Simulation summary

| Compound | Space group | Theory | Result | experiment |
|---|---|---|---|---|
| C3H3N3S3 | P-1 | r2SCAN+rVV10 | density 1.85 g cm⁻³; energy relative to competing phases 100 meV atom⁻¹; E_coh 4.53 eV per atom | - |
| Sr2TaAs3O12 | P-31m, no. 162 | HSE06 hybrid DFT | density 5.50 g cm⁻³; energy relative to competing phases 28 meV atom⁻¹ | - |
| Pd9Zn9Si2 | I4mm, no. 107 | r2SCAN meta-GGA | density 9.38 g cm⁻³; energy relative to competing phases 34 meV atom⁻¹; E_coh 3.48 eV per atom; DOS(EF) 0.30 per eV per atom | - |
| NbMoSe | P4/nmm | r2SCAN+rVV10 | density 8.08 g cm⁻³; energy relative to competing phases 159 meV atom⁻¹; E_coh 5.63 eV per atom; DOS(EF) 0.67 per eV per atom | - |
| BaCuAs | P6_3/mmc, no. 194 | r2SCAN+rVV10 | density 6.18 g cm⁻³; energy relative to competing phases -43 meV atom⁻¹; E_coh 4.05 eV per atom; DOS(EF) 0.07 per eV per atom | - |
| CsSi | I4_1/acd, no. 142 | r2SCAN+rVV10 | density 3.66 g cm⁻³; energy relative to competing phases 6 meV atom⁻¹; E_coh 2.98 eV per atom | - |
| Tl12Si5O16 | I-43m, no. 217 | r2SCAN meta-GGA | density 7.66 g cm⁻³; energy relative to competing phases 110 meV atom⁻¹; E_coh 4.57 eV per atom | - |
| Dy2NiSn6 | Fm-3m, no. 225 | r2SCAN meta-GGA | density 8.22 g cm⁻³; DOS(EF) 0.599 per eV per atom | - |
| Ta7Nb12N20 | P-6m2, no. 187 | r2SCAN meta-GGA | density 10.53 g cm⁻³; energy relative to competing phases 67 meV atom⁻¹; DOS(EF) 0.14 per eV per atom | - |
| melilite-type Sr2ZnGe2O7 | - | r2SCAN meta-GGA | density 4.67 g cm⁻³; E_coh 5.12 eV per atom | - |
| Lu2GaSi2 | P4/mbm, no. 127 | r2SCAN meta-GGA | density 8.37 g cm⁻³; energy relative to competing phases 25 meV atom⁻¹; E_coh 4.84 eV per atom; DOS(EF) 0.29 per eV per atom | - |
| Ta48ReSi15 | P1, no. 1 | r2SCAN meta-GGA | density 14.29 g cm⁻³; energy relative to competing phases 33 meV atom⁻¹; E_coh 7.62 eV per atom; DOS(EF) 0.57 per eV per atom | - |
| RbLuO2 | R-3m | r2SCAN+rVV10 | density 7.52 g cm⁻³; energy relative to competing phases -128 meV atom⁻¹; E_coh 5.76 eV per atom | density 7.6 g/cm³ |
| NiZr8As4Te8 | R3m | r2SCAN meta-GGA | density 6.27 g cm⁻³; energy relative to competing phases 28 meV atom⁻¹; E_coh 4.91 eV per atom; DOS(EF) 0.36 per eV per atom | - |
| ordered Mg0.5Cd0.5BeS2 | P222_1, no. 17 | r2SCAN meta-GGA | density 3.16 g cm⁻³; energy relative to competing phases 51 meV atom⁻¹; E_coh 3.96 eV per atom | - |
| Mo4CdSnB4 | I-42m | r2SCAN meta-GGA | density 8.35 g cm⁻³; energy relative to competing phases 65 meV atom⁻¹; E_coh 5.52 eV per atom; DOS(EF) 0.35 per eV per atom | - |
| TiCuGe | Pnma, no. 62 | r2SCAN meta-GGA | density 7.09 g cm⁻³; E_coh 4.61 eV per atom; DOS(EF) 0.596 per eV per atom | - |
| Cs2Cu2SnSe2S2 | Ima2, no. 46 | r2SCAN+rVV10 | density 5.06 g cm⁻³; energy relative to competing phases 21 meV atom⁻¹; E_coh 3.58 eV per atom | - |
| Ta2WSi2N6 | Cmcm, no. 63 | r2SCAN meta-GGA | density 10.73 g cm⁻³; E_coh 6.50 eV per atom | - |
| Sc6Ta3C6S2Cl | P-3m1, no. 164 | r2SCAN meta-GGA | density 6.68 g cm⁻³; energy relative to competing phases 0 meV atom⁻¹; E_coh 6.88 eV per atom; DOS(EF) 0.24 per eV per atom | - |
| W4SbAs2Se8 | P-1, no. 2 | r2SCAN+D4 | density 7.82 g cm⁻³; energy relative to competing phases 18 meV atom⁻¹ | - |
| Y3PdCu | R3, no. 146 | r2SCAN meta-GGA | density 5.97 g cm⁻³; energy relative to competing phases 40 meV atom⁻¹; E_coh 4.52 eV per atom; DOS(EF) 1.17 per eV per atom | - |
| Sc2Rh3Cd2 | I4/mmm | r2SCAN meta-GGA | density 8.65 g cm⁻³; energy relative to competing phases 37 meV atom⁻¹; E_coh 4.49 eV per atom; DOS(EF) 0.32 per eV per atom | - |
| Mn4Sb2O9 | P-1, no. 2 | r2SCAN+U | density 5.64 g cm⁻³; energy relative to competing phases 5 meV atom⁻¹ | - |